aqueous [Ge(H3SiO4)(OH)4]⁻, trigonal bipyramidal, singlet, ligand bound by 1 O, protonated at O ×3; ligand, in any protonation state: silicate
functional: B3LYP-D4/C-PCM with no outer waters
bond length between Ge and the ligand O atom: 1.898 Å
length of the shortest Ge–OH bond: 1.816 Å
greatest germanium–oxygen distance to coordinated OH⁻: 1.887 Å